First-principles data

Sb3AlNAs3 (space group Cm), +3% biaxial strain in the (001) plane by PBEsol => longest Al–neighbour distance in the first coordination sphere 1.855 angstrom, εzz (z normal to the (001) plane) -2.244 %
theta-Al2O3, (001)-plane biaxial strain: +1% by r2SCAN => longest Al–neighbour distance in the first coordination sphere 2.014 angstrom, εzz (z normal to the (001) plane) -0.473 %
Ru4NiPdAl4 (space group No. 38), -0.5% [001] uniaxial strain by PBEsol => longest Al–neighbour distance in the first coordination sphere 2.564 angstrom, average Poisson strain 0.200 %
ScIn2AlN4 (space group Amm2) by r2SCAN => longest Al–neighbour distance in the first coordination sphere 1.986 angstrom
Al4GeHfO10 (space group Amm2), at 2.5 GPa by HSE06 => longest Al–neighbour distance in the first coordination sphere 2.176 angstrom, relative volume variation -1.233 %
ordered In0.5Al0.5S0.5Te0.5 (space group No. 6), (001)-plane biaxial strain: -0.5% by PBEsol => longest Al–neighbour distance in the first coordination sphere 2.721 angstrom, εzz (z normal to the (001) plane) 0.252 %
ScAl3N4 (space group Amm2), at 20 GPa by r2SCAN => longest Al–neighbour distance in the first coordination sphere 1.902 angstrom, relative volume variation -8.536 %
GaAl3N3P (space group No. 38), 1.5 GPa by r2SCAN => longest Al–neighbour distance in the first coordination sphere 2.017 angstrom, relative volume variation -0.935 %